First-principles data

We ran HSE06@PBE on a sheet of Mo2SSe3 and found that its theoretical band gap is 2.10 eV.